Relaxed structures from a DFT study of a free-standing 1.07 nm thick (10-11) film of VSi2 (P6222); 23 atomic layers, both faces Si-terminated and cut 0.60 Å above the next Si layer

They can include metastable forms, forms that only their symmetry keeps from distorting, and reference structures, such as a clean host or a free molecule. Many lattices were held, and may come from another functional.

A film (20 Si and 9 V atoms), relaxed in PBEsol:
29
Lattice="4.5326 0 0 2.2663 7.4414 0 0 0 25" pbc="T T F"
Si 3.433 1.382 7.541
Si 5.678 6.395 7.505
Si 2.346 3.676 8.106
Si 1.115 0.793 8.529
V 3.413 5.832 8.655
V 4.548 2.938 9.169
Si 5.651 5.128 9.677
V 3.373 0.162 9.809
Si 2.244 2.29 10.214
Si 3.354 4.428 10.796
Si 3.349 6.905 10.847
Si 4.529 1.595 11.408
V 5.659 3.72 11.931
Si 5.671 6.192 11.936
V 2.268 0.895 12.5
Si 3.404 3.04 13.064
V 3.392 5.512 13.069
Si 4.529 0.196 13.592
Si 1.083 2.327 14.153
Si 5.621 4.804 14.204
Si 4.51 6.942 14.786
V 3.373 1.628 15.191
Si 3.385 4.103 15.323
V 2.282 6.293 15.831
V 1.147 3.4 16.345
Si 1.115 0.997 16.471
Si 4.612 5.556 16.894
Si 3.433 0.408 17.459
Si 3.411 2.836 17.495

A film (20 Si and 9 V atoms), relaxed in r2SCAN:
29
Lattice="4.5326 0 0 2.2663 7.4414 0 0 0 25" pbc="T T F"
Si 3.437 1.374 7.532
Si 5.684 6.407 7.494
Si 2.354 3.663 8.11
Si 1.115 0.797 8.531
V 3.409 5.833 8.642
V 4.549 2.934 9.166
Si 5.65 5.13 9.665
V 3.371 0.166 9.805
Si 2.243 2.293 10.209
Si 3.346 4.43 10.787
Si 3.344 6.902 10.847
Si 4.528 1.589 11.414
V 5.656 3.72 11.927
Si 5.675 6.192 11.931
V 2.268 0.895 12.5
Si 3.409 3.04 13.069
V 3.39 5.512 13.073
Si 4.528 0.201 13.586
Si 1.078 2.33 14.153
Si 5.613 4.802 14.213
Si 4.509 6.939 14.791
V 3.371 1.625 15.195
Si 3.383 4.102 15.335
V 2.282 6.298 15.834
V 1.143 3.399 16.358
Si 1.115 0.993 16.469
Si 4.62 5.568 16.89
Si 3.437 0.416 17.468
Si 3.417 2.825 17.506

A film (20 Si and 9 V atoms, net moment 0.7 μB), relaxed in r2SCAN:
29
Lattice="4.5326 0 0 2.2663 7.4414 0 0 0 25" pbc="T T F"
Si 3.438 1.374 7.531
Si 5.683 6.407 7.492
Si 2.353 3.663 8.11
Si 1.116 0.798 8.532
V 3.41 5.833 8.641
V 4.548 2.934 9.167
Si 5.65 5.13 9.665
V 3.371 0.165 9.805
Si 2.243 2.292 10.21
Si 3.347 4.43 10.788
Si 3.345 6.902 10.847
Si 4.528 1.59 11.414
V 5.656 3.72 11.928
Si 5.675 6.192 11.93
V 2.268 0.895 12.5
Si 3.408 3.04 13.07
V 3.39 5.512 13.072
Si 4.528 0.201 13.586
Si 1.078 2.329 14.153
Si 5.613 4.802 14.212
Si 4.51 6.94 14.79
V 3.371 1.625 15.195
Si 3.383 4.102 15.335
V 2.282 6.298 15.833
V 1.144 3.399 16.359
Si 1.116 0.993 16.468
Si 4.62 5.569 16.89
Si 3.438 0.416 17.469
Si 3.417 2.825 17.508
